First-principles data

When CuCd2GaTe4 (space group I-42m, No. 121) is calculated with r2SCAN+rVV10, the formation energy from the elements is -0.40 eV atom⁻¹.
We ran r2SCAN on LiPt3Cu (space group P3m1, No. 156) and found that its density is 15.53 g cm⁻³, its ΔE vs. competing phases is 82 meV per atom, its energy of cohesion is 4.82 eV atom⁻¹ and its DOS at the Fermi level is 0.45 per eV per atom.
We ran r2SCAN on NaLi2VSi4O12 (space group P21, No. 4) and found that its average volume per atom is 11.1 Å³/atom.
When CaLa2Ga6 (space group P6/mmm, No. 191) is calculated with r2SCAN, the density is 5.75 g cm⁻³, the ΔE vs. competing phases is 11 meV per atom, the energy of cohesion is 3.73 eV atom⁻¹ and the DOS at the Fermi level is 0.46 per eV per atom.
We ran r2SCAN+rVV10 on Mg8MoSn7Sb15I (space group P1, No. 1) and found that its bulk modulus B0 is 38 GPa.
When Zn on Ga's site in GaTeI (space group Pnma) is calculated with r2SCAN+rVV10, against HSE06's band edges, the acceptor level above the VBM is 0.60 eV, the min(ET − EV, EC − ET) for the deepest defect level is 0.60 eV and the classical capture barrier is 0.91 eV.
When the (30-34) facet of IrPt3Si2 (space group P-62m, No. 189) is calculated with r2SCAN, the work function Φ is 5.06 eV.
When c-BP is calculated with r2SCAN, the density is 2.97 g cm⁻³, the ΔE vs. competing phases is -294 meV per atom and the energy of cohesion is 5.27 eV atom⁻¹. In the lab, it shows a density of 2.97 g/cm³ (sphalerite, theoretical (X-ray) density) and a cohesive energy of 5.04 eV per atom (heats of formation).
When PbCuO2 (space group Imma, No. 74) is calculated with r2SCAN+U, the density is 8.82 g cm⁻³ and the ΔE vs. competing phases is 38 meV per atom.
We ran r2SCAN on the neutral V_C defect in alpha-WC and found that its M_tot(with vacancy) − M_tot(pristine) is 0.00 Bohr magnetons.
When Ag8HfNb7O24 (space group R3, No. 146) is calculated with r2SCAN, the density is 7.00 g cm⁻³, the ΔE vs. competing phases is 37 meV per atom, the energy of cohesion is 5.65 eV atom⁻¹ and the DOS at the Fermi level is 0.43 per eV per atom.
We ran HSEsol on LaTaO4 (space group P21, No. 4) and found that its computed smallest valence-to-conduction band separation at the same k-point is 4.95 eV, its density is 7.95 g cm⁻³ and its ΔE vs. competing phases is -52 meV per atom.